With r2SCAN+rVV10, we obtain for a loss peak (mostly the O-H stretch of weakly hydrogen-bonded OH bonded to Si) in the infrared difference spectrum (after less before, reacting groups only, field normal to the surface, 20 cm-1 line width) of the step O-H* + SiPh(OMe)3 → O-SiPh(OMe)2* + MeOH on low-cristobalite SiO$_2$(101) (single-silanol coverage: 4.9 nm⁻²) (1.6 nm² cell) (remark: such values missed their lab check in r2SCAN+rVV10; the product may have lower forms) a harmonic frequency of 3697 cm⁻¹. With DFT-PBEsol, we obtain for the band of the rock of CH2 bonded to C and Si (mixed with the symmetric Si-O stretch of O bonded to C and Si; 2 modes per cell) at the reacting site after the step Si-H* + Si(nPr)(OMe)3 → Si-Si(nPr)(OMe)2* + MeOH on Si(100)-(2×1), with one H on each dimer atom (1.2 nm² cell) (remark: the product may have lower forms) an intensity-weighted average harmonic wavenumber of 676 cm⁻¹.